crystal, symmetry, theory, formation energy per atom [eV per atom]
Hf2NbCrC4 (hafnium niobium chromium carbide), R-3m, DFT (r2SCAN), -0.6
La2TbTiO6 (lanthanum terbium titanium oxide), Pmn2_1, r2SCAN+U, -3.7